DFT results

one-shot HSE06 on r2SCAN+rVV10 orbitals and geometries gives a free-standing (001) film of 6 cation layers cut from antipolar orthorhombic (Pbca) Hf0.5Zr0.5O2 (indexed on a 10.0 × 5.2 × 5.1 Å cell, Hf and Zr in alternate planes, with 2 × (O replaced by NH) on each face per 53 Å² cell) (remark: not checked against measurements; sensitive to the arrangement of H; the k-mesh can miss a band edge) an Eea relative to the bulk conduction-band edge (mean of both sides) of 2.11 eV.